First-principles data

PBEsol gives siegenite (CoNi₂S₄) (under 4 GPa pressure) a cell volume per atom of 13.7 A^3/atom. rev-vdW-DF2 predicts that MoWTe₄ (P6̄m2, No. 187) has a cell volume per atom of 25.4 A^3/atom.